Na2NiCoO4 (space group C2/c) by DFT-r2SCAN → formation enthalpy -1.46 eV atom⁻¹